## Co7Ni8Ga (space group P4/mmm)
r2SCAN results
shear modulus: 79 GPa
Young's modulus: 209 GPa

## YScSe3 (space group Pnma)
PBEsol results
shear modulus: 32 GPa
Young's modulus: 83 GPa

## copper magnesium zirconium oxide Cu2MgZrO4 (space group C2/m)
r2SCAN results
shear modulus: 46 GPa
Young's modulus: 123 GPa

## ruthenium sulfide RuS2 (space group Pnnm)
r2SCAN results
shear modulus: 117 GPa
Young's modulus: 286 GPa

## Al3BS6 (space group Pc)
r2SCAN results
shear modulus: 30 GPa
Young's modulus: 73 GPa

## vanadium oxide V2O5 (space group Cmm2)
r2SCAN+U+rVV10 results
shear modulus: 45 GPa
Young's modulus: 116 GPa

## Sc4MgLi2Si8O24 (space group C2/m)
r2SCAN results
shear modulus: 57 GPa
Young's modulus: 139 GPa

## ScAsS (space group P4/nmm)
r2SCAN results
shear modulus: 35 GPa
Young's modulus: 91 GPa

## barium ruthenium oxide Ba2Ru3O9 (space group I23)
r2SCAN results
shear modulus: 53 GPa
Young's modulus: 135 GPa

## zinc manganese oxide ZnMn3O7 (space group R-3)
r2SCAN results
shear modulus: 51 GPa
Young's modulus: 134 GPa

## Ba2SnSbO6 (space group I4/mmm)
r2SCAN+rVV10 results
shear modulus: 86 GPa
Young's modulus: 217 GPa

## barium iridium germanide BaIr4Ge4 (space group I4/m)
r2SCAN results
shear modulus: 31 GPa
Young's modulus: 86 GPa

## SiAs2Te4 (space group R-3m)
r2SCAN+D4 results
shear modulus: 28 GPa
Young's modulus: 67 GPa

## PO2 (space group R3m)
r2SCAN results
shear modulus: 26 GPa
Young's modulus: 66 GPa

## magnesium copper silver antimonide Mg8CuAg7Sb8 (space group C2)
r2SCAN+rVV10 results
shear modulus: 19 GPa
Young's modulus: 52 GPa

## copper nickel oxide CuNi3O7 (space group P-1)
r2SCAN results
shear modulus: 58 GPa
Young's modulus: 152 GPa